Computed values

Sn3Ge4C(11-20) in P3m1, 6.1 Å thin film / hybrid DFT (HSE06) (remark: doubtful: it includes the strain energy of another functional's geometry) / surface energy: 0.50 J/m2
KAg2VO4(100) in I-42m, 11.6 Å thin film / DFT (r2SCAN) / surface energy: 0.42 J/m2
AuPd2InSn2(10-10) in P-3m1, 15.9 Å thin film / r²SCAN+SOC (remark: doubtful: it includes the strain energy of another functional's geometry) / surface energy: 0.32 J/m2
palladium diselenide(010) in Pa-3, 6.0 Å thin film / optB88-vdW (remark: doubtful: it includes the strain energy of another functional's geometry) / surface energy: 0.28 J/m2